Calculated properties

compound & space group & method & formation energy [eV per atom] \\
\hline
MnRhBi3 & Cmmm & r2SCAN & -0.16 \\
tetragonal BaSrCaWO$_6$ & I$\bar{4}$ & HSE06 & -2.83 \\